r2SCAN predicts that Al substituting for B (Al_B) in Ni₂B (space group I4/mcm) (12.5% Al substitution) has a length of lattice vector a of 5.012 Å, a lattice parameter c of 4.263 Å, a mean dopant–neighbour distance over the 10 closest atoms of 2.268 Å and a ΔV_atom/V_atom of 4.683 %.

r2SCAN predicts that C substituting for Ge (C_Ge) (site 3 of 12) in Ge₃Si (space group Pm) (1 out of 24) has a length of lattice vector a of 6.773 Å, a cell parameter along the b axis of 3.918 Å, a lattice parameter c of 12.80 Å, a mean dopant–neighbour distance over the 4 closest atoms of 2.084 Å and a ΔV_atom/V_atom of -3.655 %.

r2SCAN gives Si substituting for P (Si_P) (site 2 of 3) in In₆N₂P₃Sb (space group Pm) (1 out of 6) a length of lattice vector a of 5.759 Å, a cell parameter along the b axis of 3.941 Å, a lattice parameter c of 12.31 Å, a mean dopant–neighbour distance over the 4 closest atoms of 2.549 Å and a ΔV_atom/V_atom of 0.633 %.

r2SCAN gives WSc₆Si₇ (space group C2) (intermediate pair) a length of lattice vector a of 13.73 Å, a cell parameter along the b axis of 9.727 Å, a lattice parameter c of 8.569 Å and a minimum W–W separation of 4.144 Å.